| Compound | Symmetry | Case | Theory | Remark | Result |
|---|---|---|---|---|---|
| Al2AsBi | R3m | (11-20) slab, 6.3 Å film | DFT (LDA) | - | electron work function 5.0 eV |
| tetradymite-type Bi2Se2Te | - | 2D sheet, 1 layer | r2SCAN+D4 | doubtful: it includes the strain energy of another functional's geometry | formation enthalpy -0.3 eV atom⁻¹ |
| 3C-CSi | F-43m | (110) slab, 7.7 Å film, hydrogen-capped | DFT (LDA) | doubtful: it includes the strain energy of another functional's geometry | γ (relative to bulk and molecular H2) -0.182 J/m^2 |
| AgHg2InY4 | R-3m | - | DFT (PBEsol) | - | average volume per atom 25 Å³ per atom |